Computed values

According to DFT-PBE, HfO$_8$SiZr$_2$ (I$\bar{4}$m2, No. 119) has a density of 5.753 g/cm³, a mean distance to the nearest neighbour of 1.850 Å, a lattice constant a of 6.812 Å, a lattice constant c of 6.432 Å and a mean distance from the Hf site to its 4 nearest neighbours of 1.924 Å.

According to DFT-PBE, ordered Sn$_{0.5}$Si$_{0.5}$C$_2$ (P3m1, No. 156) has a density of 5.072 g/cm³, a mean distance to the nearest neighbour of 1.757 Å, a lattice constant a of 2.813 Å, a lattice constant c of 18.62 Å and a mean distance from the C site to its 4 nearest neighbours of 1.801 Å.

According to DFT-PBEsol, BAlN2 (P-4m2) has a density of 3.386 g/cm³, a mean distance to the nearest neighbour of 1.693 Å, a lattice constant a of 2.796 Å, a lattice constant c of 4.128 Å and a shortest distance from Al to another atom of 1.843 Å.

At the DFT-PBE level, L12 LaPb$_3$ shows a density of 10.25 g/cm³, a mean distance to the nearest neighbour of 3.519 Å, a lattice constant a of 4.976 Å and a mean distance from the Pb site to its 12 nearest neighbours of 3.519 Å. Experimentally, it has a = 4.89 Å (L1_2).